| Formula | Symmetry | System | Method | Remark | Result |
|---|---|---|---|---|---|
| amorphous HfO2 on an amorphous Al2O3 substrate | - | O atom (bonded to 4 Al at 1.84 to 1.90 Å; 4.4 Å from the defect's centre; 3.5 Å into the amorphous Al2O3 from the interface) at an O vacancy (charge +2; 5.1 Å into the amorphous Al2O3 from the interface) in a stack | r²SCAN ΔSCF on HSE06 geometries | atoms' shifts narrowly missed their lab check; one small model of the interface; includes a wider rearrangement of the stack | O 1s chemical shift from the average binding energy in the bulk-like region of the amorphous Al2O3 in the absence of the defect 2.06 eV |
| aqueous HF + Zr(OH)3(OZrF2(OH)) reaction that gives ZrF3(OH) + Zr(OH)4 | - | solutes in molecular (undissociated) form, 1 M in pure water, implicit solvation only | ωB97M-V/SMD//B3LYP-D4 | checked against only a few measurements; the continuum hydrates HF too weakly | Gibbs free energy of reaction at 25 °C -43.6 kJ mol⁻¹; ΔrE (electronic) -17.0 kJ mol⁻¹ |
| a single V adatom on bare MgO(100) | - | - | rev-vdW-DF2 | the same calculation in r2SCAN+rVV10 missed its lab check on barriers; assumes that the spin changes freely along the path; functionals disagree on its spin | surface migration energy by the hopping mechanism, easiest direction 0.459 eV |
| Nb4N3 | I4/mmm | O in an interstitial position (O_i), kick-out configuration with O on the N site, in equilibrium with 1 bar O2, provided no compound precipitates | r²SCAN | not checked against measurements; the lowest interstitial has a host atom off its site, which may take a high barrier to reach; in the undisturbed crystal it would dissolve less, bind to vacancies more strongly and perhaps move faster; beyond the dilute limit, so only a formal value | common logarithm of the equilibrium O-to-host atom ratio in solid solution at 100 °C 31.2; common logarithm of the equilibrium O-to-host atom ratio in solid solution at 400 °C 15.3; common logarithm of the equilibrium O-to-host atom ratio in solid solution at 800 °C 8.1 |
| the reaction CH3OH* → CH3O* + H* on Rh(111) precovered with 1.9 (Cp) per nm² | - | 1.57 nm² cell | RPBE//rev-vdW-DF2 | not checked against measurements | energy change of the surface reaction, each species adsorbed on its own 0.26 eV |
| Pt(111)/a-HfO2/Pt(111) | - | added O atom (bonded to 4 Pt at 2.00 to 2.07 Å; 2.9 Å into the electrode from the electrode's outer plane) at interstitial O (2.9 Å into the electrode from the electrode's outer plane) in a stack | LAK ΔSCF on r²SCAN geometries | atoms' shifts narrowly missed their lab check; one small model of the interface; the stack has a lower, rebuilt form; includes a wider rearrangement of the stack; the shift's zero is unsure by a few tenths of an eV; includes this model's interface dipole | O 1s binding energy shift with respect to the average in defect-free amorphous HfO2 at 3–5.5 Å from the metal 1.10 eV |
| monoclinic hafnium oxide | - | pair made of La incorporated on the Hf sublattice and Y incorporated on the Hf sublattice (La_Hf–Y_Hf), charge -1, spin 1/2, about C1 symmetry, nucleus: Hf with 7 O at 2.04 to 2.22 Å, 3.0 Å from the atom with the most spin | r²SCAN on HSE06 geometries | this charge is never the stable one; the isotropic part lacks core polarization | isotropic hyperfine coupling constant of ¹⁷⁷Hf -6.71 MHz; dipolar ¹⁷⁷Hf hyperfine coupling constant T (A∥ = a_iso + 2T) -0.38 MHz |
| Ni3Si (trinickel silicide) | Pm-3m | Fe incorporated on the Ni sublattice (Fe_Ni), chemical potentials bounded by the elemental phases or spontaneous vacancy formation, competing compounds not considered | PBEsol on r²SCAN geometries | not checked against measurements | dissolution energy of Fe from bulk Fe (Ni-rich) 0.61 eV; dissolution energy of Fe from bulk Fe (Si-rich) -0.09 eV |
| (01-12) facet of InF3 | - | reaction In* + 3 F* + THF(g) → In vacancy + InF3(THF)(g) at a top In atom (originally bonded to 6 F), 1.17 nm² surface cell | ωB97M-V//r²SCAN+rVV10 | not checked against measurements | ΔE_overall per atom removed 3.51 eV |
| diffusion of the pair of substitutional As and a vacancy on Si sites along the (112)[1-10] symmetric tilt grain boundary in C11b WSi2 | - | - | RPBE | not checked against measurements | migration energy barrier in the [1-10] direction 1.89 eV; migration energy barrier in the [11-1] direction 2.61 eV; minimum migration barrier over directions, relative to the bulk value 0.97 eV; migration barrier in the easiest direction minus the bulk's, plus the segregation energy -0.73 eV |
| the reaction Al(CH3)3* → Al(CH3)2* + CH3* on Al-terminated θ-CuAl2(001) precovered with 1.1 iPr-amd per nm² | - | 1.83 nm² cell, iPr-amd: N,N'-diisopropylacetamidinate | optB88-vdW//rev-vdW-DF2 | this method puts whole depositions too far uphill | energy change of the surface reaction, each species adsorbed on its own -0.10 eV |
| WC (tungsten carbide) | P-6m2 | Pt incorporated on the W sublattice (Pt_W), chemical potentials bounded by the elemental phases or spontaneous vacancy formation, competing compounds not considered | PBEsol on r²SCAN geometries | not checked against measurements | dissolution energy of Pt from bulk Pt (W-rich) 3.26 eV; dissolution energy of Pt from bulk Pt (C-rich) 2.77 eV |